Simulation summary

With r2SCAN meta-GGA, we obtain for O at a vacancy of Cu near Cu on Al's site in trigonal Al3Cu2 (P-3m1, no. 164) (replacing one 1a Al atom) (remark: not checked against measurements) a formation energy relative to that of interstitial O next to a vacancy of Al, vacancy on the 1a Al site of -1.00 eV.